First-principles data

| Formula | Symmetry | Method | Remark | Alloy formation enthalpy from the R-3m parent compounds Sb2SSe2 and As2SSe2 [meV per atom] |
|---|---|---|---|---|
| SbAs3S2Se4 | Cm | PET-OMat-S+D3(BJ) (machine-learned potential) | doubtful: the cell and its end members may not have kept one structure | 9.607 |
| SbAsSSe2 | C2/m | r2SCAN+D3(BJ) | doubtful: the cell and its end members may not have kept one structure | 16.02 |